First-principles data

With r2SCAN+rVV10, we obtain for Ge0.27Sb0.25S0.24Se0.24 glass (remark: a learned potential made the glass) a harmonic specific heat at 500 K of 0.318 kJ/(kg K) and a harmonic specific heat at 600 K of 0.320 kJ/(kg K).

With r2SCAN+rVV10, we obtain for Sn0.65Ge0.22Zn0.13O1.87 glass (remark: a learned potential made the glass) a harmonic specific heat at 500 K of 0.482 kJ/(kg K) and a harmonic specific heat at 600 K of 0.499 kJ/(kg K).

With r2SCAN+rVV10, we obtain for Si0.38Ba0.28Pb0.22Te0.12O1.5 glass (remark: a learned potential made the glass) a harmonic specific heat at 500 K of 0.405 kJ/(kg K) and a harmonic specific heat at 600 K of 0.420 kJ/(kg K).

With r2SCAN+rVV10, we obtain for amorphous Si84Zr16 oxynitride with 57% N (remark: a learned potential made the glass) a harmonic specific heat at 100 K of 0.188 kJ/(kg K), a harmonic specific heat at 150 K of 0.319 kJ/(kg K), a harmonic specific heat at 200 K of 0.436 kJ/(kg K), a harmonic specific heat at 250 K of 0.535 kJ/(kg K), a harmonic specific heat at 300 K of 0.618 kJ/(kg K) and a harmonic specific heat at 400 K of 0.742 kJ/(kg K).

With r2SCAN+rVV10, we obtain for SiBH glass (atomic ratio Si:B:H = 37:35:28, mass density 2.081 g cm⁻³) (remark: a learned potential made the glass) a harmonic specific heat at 500 K of 1.25 kJ/(kg K) and a harmonic specific heat at 600 K of 1.34 kJ/(kg K).

Calculations on Hf0.72Sr0.28O1.72 glass with r2SCAN+rVV10 (remark: a learned potential made the glass) yield a harmonic specific heat at 500 K of 0.340 kJ/(kg K) and a harmonic specific heat at 600 K of 0.350 kJ/(kg K).

With r2SCAN+rVV10, we obtain for Ta0.71Al0.17Y0.12O2.21 glass (remark: a learned potential made the glass) a harmonic specific heat at 100 K of 0.139 kJ/(kg K), a harmonic specific heat at 150 K of 0.205 kJ/(kg K), a harmonic specific heat at 200 K of 0.257 kJ/(kg K), a harmonic specific heat at 250 K of 0.296 kJ/(kg K), a harmonic specific heat at 300 K of 0.327 kJ/(kg K) and a harmonic specific heat at 400 K of 0.367 kJ/(kg K).

Calculations on amorphous Zr50Bi25Ti25 oxide with r2SCAN+rVV10 (remark: a learned potential made the glass) yield a harmonic specific heat at 100 K of 0.164 kJ/(kg K), a harmonic specific heat at 150 K of 0.249 kJ/(kg K), a harmonic specific heat at 200 K of 0.314 kJ/(kg K), a harmonic specific heat at 250 K of 0.361 kJ/(kg K), a harmonic specific heat at 300 K of 0.396 kJ/(kg K) and a harmonic specific heat at 400 K of 0.438 kJ/(kg K).

Calculations on amorphous Si50La21B19Ge10 oxide with r2SCAN+rVV10 (remark: a learned potential made the glass) yield a harmonic specific heat at 500 K of 0.692 kJ/(kg K) and a harmonic specific heat at 600 K of 0.732 kJ/(kg K).

With r2SCAN+rVV10, we obtain for amorphous Sn63Zn37 oxide (remark: a learned potential made the glass) a harmonic specific heat at 100 K of 0.175 kJ/(kg K), a harmonic specific heat at 150 K of 0.257 kJ/(kg K), a harmonic specific heat at 200 K of 0.321 kJ/(kg K), a harmonic specific heat at 250 K of 0.368 kJ/(kg K), a harmonic specific heat at 300 K of 0.403 kJ/(kg K) and a harmonic specific heat at 400 K of 0.447 kJ/(kg K).

With r2SCAN+rVV10, we obtain for amorphous Ti75Bi25 oxide (remark: a learned potential made the glass) a harmonic specific heat at 100 K of 0.186 kJ/(kg K), a harmonic specific heat at 150 K of 0.284 kJ/(kg K), a harmonic specific heat at 200 K of 0.360 kJ/(kg K), a harmonic specific heat at 250 K of 0.417 kJ/(kg K), a harmonic specific heat at 300 K of 0.459 kJ/(kg K) and a harmonic specific heat at 400 K of 0.512 kJ/(kg K).

Calculations on silicon aluminum magnesium boron oxynitride glass (Si0.33Al0.28Mg0.23B0.16O0.665N0.59) with r2SCAN+rVV10 (remark: a learned potential made the glass) yield a harmonic specific heat at 100 K of 0.229 kJ/(kg K), a harmonic specific heat at 150 K of 0.402 kJ/(kg K), a harmonic specific heat at 200 K of 0.555 kJ/(kg K), a harmonic specific heat at 250 K of 0.683 kJ/(kg K), a harmonic specific heat at 300 K of 0.787 kJ/(kg K) and a harmonic specific heat at 400 K of 0.940 kJ/(kg K).

With r2SCAN+rVV10, we obtain for Ge0.32Te0.28Sb0.26Se0.14 glass (remark: a learned potential made the glass) a harmonic specific heat at 500 K of 0.242 kJ/(kg K) and a harmonic specific heat at 600 K of 0.243 kJ/(kg K).

With r2SCAN+rVV10, we obtain for Te0.42As0.4Se0.18 glass (remark: a learned potential made the glass) a harmonic specific heat at 500 K of 0.252 kJ/(kg K) and a harmonic specific heat at 600 K of 0.253 kJ/(kg K).

With r2SCAN+rVV10, we obtain for amorphous Si91B9 oxynitride with 90% N (remark: a learned potential made the glass) a harmonic specific heat at 100 K of 0.160 kJ/(kg K), a harmonic specific heat at 150 K of 0.312 kJ/(kg K), a harmonic specific heat at 200 K of 0.456 kJ/(kg K), a harmonic specific heat at 250 K of 0.585 kJ/(kg K), a harmonic specific heat at 300 K of 0.695 kJ/(kg K) and a harmonic specific heat at 400 K of 0.863 kJ/(kg K).

With r2SCAN+rVV10, we obtain for Te0.55Ge0.27Sb0.18 glass (remark: a learned potential made the glass) a harmonic specific heat at 500 K of 0.221 kJ/(kg K) and a harmonic specific heat at 600 K of 0.222 kJ/(kg K).

Calculations on Fe0.63B0.24Nb0.13 glass with DFT (r2SCAN) (remark: a learned potential made the glass) yield a harmonic specific heat at 500 K of 0.466 kJ/(kg K) and a harmonic specific heat at 600 K of 0.475 kJ/(kg K).

Calculations on Se0.63As0.37 glass with r2SCAN+rVV10 (remark: a learned potential made the glass) yield a harmonic specific heat at 500 K of 0.316 kJ/(kg K) and a harmonic specific heat at 600 K of 0.318 kJ/(kg K).

With r2SCAN+rVV10, we obtain for Ti0.52La0.48O1.76 glass (remark: a learned potential made the glass) a harmonic specific heat at 100 K of 0.195 kJ/(kg K), a harmonic specific heat at 150 K of 0.288 kJ/(kg K), a harmonic specific heat at 200 K of 0.358 kJ/(kg K), a harmonic specific heat at 250 K of 0.409 kJ/(kg K), a harmonic specific heat at 300 K of 0.446 kJ/(kg K) and a harmonic specific heat at 400 K of 0.492 kJ/(kg K).

Calculations on Co0.63Zr0.14Y0.12Fe0.11 glass with DFT (r2SCAN) (remark: a learned potential made the glass) yield a harmonic specific heat at 500 K of 0.365 kJ/(kg K) and a harmonic specific heat at 600 K of 0.368 kJ/(kg K).

With r2SCAN+rVV10, we obtain for Hf0.59Ta0.41O2.21 glass (remark: a learned potential made the glass) a harmonic specific heat at 500 K of 0.330 kJ/(kg K) and a harmonic specific heat at 600 K of 0.341 kJ/(kg K).

With r2SCAN+rVV10, we obtain for Se0.6Si0.25Sb0.15 glass (remark: a learned potential made the glass) a harmonic specific heat at 500 K of 0.331 kJ/(kg K) and a harmonic specific heat at 600 K of 0.334 kJ/(kg K).

Calculations on In0.67Ga0.14Zn0.11Al0.08O1.45 glass with r2SCAN+rVV10 (remark: a learned potential made the glass) yield a harmonic specific heat at 500 K of 0.462 kJ/(kg K) and a harmonic specific heat at 600 K of 0.476 kJ/(kg K).

With r2SCAN+rVV10, we obtain for amorphous Si61B32Zn7 oxide (remark: a learned potential made the glass) a harmonic specific heat at 500 K of 0.984 kJ/(kg K) and a harmonic specific heat at 600 K of 1.06 kJ/(kg K).

With DFT (r2SCAN), we obtain for Co0.53Fe0.27Hf0.14Si0.06 glass (remark: a learned potential made the glass) a harmonic specific heat at 100 K of 0.193 kJ/(kg K), a harmonic specific heat at 150 K of 0.255 kJ/(kg K), a harmonic specific heat at 200 K of 0.287 kJ/(kg K), a harmonic specific heat at 250 K of 0.304 kJ/(kg K), a harmonic specific heat at 300 K of 0.315 kJ/(kg K) and a harmonic specific heat at 400 K of 0.326 kJ/(kg K).

Calculations on Al0.72Zr0.28O1.64 glass with r2SCAN+rVV10 (remark: a learned potential made the glass) yield a harmonic specific heat at 500 K of 0.787 kJ/(kg K) and a harmonic specific heat at 600 K of 0.824 kJ/(kg K).

Calculations on amorphous Ge22Si14Se52Te12 with r2SCAN+rVV10 (remark: a learned potential made the glass) yield a harmonic specific heat at 100 K of 0.212 kJ/(kg K), a harmonic specific heat at 150 K of 0.255 kJ/(kg K), a harmonic specific heat at 200 K of 0.279 kJ/(kg K), a harmonic specific heat at 250 K of 0.294 kJ/(kg K), a harmonic specific heat at 300 K of 0.303 kJ/(kg K) and a harmonic specific heat at 400 K of 0.313 kJ/(kg K).

Calculations on amorphous Zn52Ga24Al17Zr7 oxide with r2SCAN+rVV10 (remark: a learned potential made the glass) yield a harmonic specific heat at 500 K of 0.616 kJ/(kg K) and a harmonic specific heat at 600 K of 0.637 kJ/(kg K).

Calculations on tin zinc oxide glass (Zn/(Sn+Zn) = 0.4) with r2SCAN+rVV10 (remark: a learned potential made the glass) yield a harmonic specific heat at 500 K of 0.475 kJ/(kg K) and a harmonic specific heat at 600 K of 0.489 kJ/(kg K).

With r2SCAN+rVV10, we obtain for Si0.68Ca0.32O1.68 glass (remark: a learned potential made the glass) a harmonic specific heat at 500 K of 0.926 kJ/(kg K) and a harmonic specific heat at 600 K of 0.978 kJ/(kg K).

With r2SCAN+rVV10, we obtain for amorphous In0.45Ga0.28Ge0.27O1.635 (remark: a learned potential made the glass) a harmonic specific heat at 100 K of 0.183 kJ/(kg K), a harmonic specific heat at 150 K of 0.268 kJ/(kg K), a harmonic specific heat at 200 K of 0.334 kJ/(kg K), a harmonic specific heat at 250 K of 0.384 kJ/(kg K), a harmonic specific heat at 300 K of 0.422 kJ/(kg K) and a harmonic specific heat at 400 K of 0.471 kJ/(kg K).

With r2SCAN+rVV10, we obtain for Sn0.68In0.18W0.08Zn0.06O1.93 glass (remark: a learned potential made the glass) a harmonic specific heat at 500 K of 0.431 kJ/(kg K) and a harmonic specific heat at 600 K of 0.446 kJ/(kg K).